Hf7TiO16 (P1) (absolute temperature 300 K) was studied in DFT-r2SCAN, where its third-order anharmonic force in classically sampled thermal configurations as a percent of the harmonic force equals 12, its percentage share of four-phonon interactions in the scattering of heat-conducting phonons equals 8 and its tunnelling contribution as a percentage of thermal conductivity equals 14. Within r2SCAN+rVV10 and r2SCAN, YInTeSe (R3m) (remark: signs depend on the cell's orientation) is found to have a piezoelectric stress coefficient e15 of 0.38 C/m², a piezoelectric stress coefficient e22 of -0.02 C/m², a piezoelectric stress coefficient e31 of 1.00 C/m² and a piezoelectric stress coefficient e33 of 0.91 C/m².